Compound; Symmetry; Case; Theory; Static dielectric constant κ
Ba2CdO3; C2/c; -; DFT-r2SCAN; 21.5
Cs2NaInH6; #225; at p = 4.5 GPa; PBEsol+D3(BJ)-ATM; 8.9